Computed values

r2SCAN+rVV10 gives Na in an interstitial position (Naᵢ) in alpha-diarsenic tritelluride (remark: this charge state isn't settled) a dNN(Na–Te) at q = +1 of 2.97 Å.